DFT results

At the TASK level, an O vacancy near the polar 4H-SiC/SiO$_2$ interfaces (model 3) (in a-SiO$_2$ 3.2 Å from interface 1, the Si-face 4H-SiC(0001)/a-SiO$_2$ interface, site bound to 2 Si) (remark: one site in one model; a metastable level in HSE06; the same calculation in HSE06 missed its lab check) shows a (+2/+1) charge transition level above the VBM of 4H-SiC of 0.35 eV.